First-principles data

crystal; space group; functional; electrons per atom (filled shells, Sn 5p); band centre from the Fermi level (filled shells, Sn 5p) [eV]
Y3Pd4Sn4; Immm; r²SCAN; 2.9; -2.67